Computed values

Li3As (P63/mmc) by AFQMC on cohesion (with the RPA's size correction) -> cohesive energy by AFQMC 2.80 eV per atom, share of the cohesive energy that comes from correlation 40 %
CaBeC (Pnma) by AFQMC on cohesion (with the RPA's size correction) -> cohesive energy by AFQMC 4.42 eV per atom, share of the cohesive energy that comes from correlation 34 %